{"compound": "Cs2InGaTe4", "space_group": "I-42m", "method": "r2SCAN, harmonic", "lowest optical phonon at Γ (negative if imaginary) by r2SCAN [cm⁻¹]": 41, "highest phonon at Γ without the LO shift by r2SCAN [cm⁻¹]": 204, "lowest phonon among the waves that double the cell (negative if imaginary) by r2SCAN [cm⁻¹]": 24, "most imaginary phonon (negative, or 0 if there is none) by r2SCAN [cm⁻¹]": 0, "top of the phonon spectrum by r2SCAN [cm⁻¹]": 211, "mean phonon frequency by r2SCAN [cm⁻¹]": 93}